DFT results

Calculations on the V_{Hf}[0] defect (next to 6 C) in ZrHf₆C₃N₄ (space group C2/m) (42-atom supercell, referenced to the pure elements) with r²SCAN+SOC (remark: doubtful: it includes the strain energy of another functional's geometry) yield a defect formation energy of 8.25 eV.

Calculations on a CaP₃(100) slab (space group C2/m) (7.9 Å thick film) with PET-OMat-S (machine-learned potential) yield a surface energy of 0.92 J/m².

With r2SCAN, we obtain for the Sn_{Bi} defect in BiAgSrSe₃ (space group P2₁/m) (1 out of 4) a substitution energy of 0.47 eV.

Calculations on Al₂ZnSiAs₄ (space group I-42m) with PBEsol yield an energy of formation of -0.30 eV per atom.

Calculations on the Ag_{Mg} defect in MgB₄ (space group Pnma) (1 out of 8) with r²SCAN+D4 yield a calculated widest gap near the Fermi level of 0.314 eV and a calculated gap between filled and empty levels of 0.000 eV.

Calculations on the Sn_{Al} defect in AlLa₃BeS₇ (space group P6₃) (1 out of 4) with HISS yield a calculated gap between filled and empty levels of 0.775 eV, a net spin moment of the cell of 1 μB and a largest spin moment on one atom of 0.252 μB.

Calculations on an AuO(001) slab (space group C2/c) (5.1 Å thick film) with r2SCAN yield a surface energy of 1.14 J/m².

Calculations on the Lu_{Hf} defect in TaHfSe₂Te₂ (space group P2/m) (1 out of 4) with MACE-MPA-0 (machine-learned potential) (remark: doubtful: it includes the strain energy of another functional's geometry) yield a substitution energy of -0.58 eV.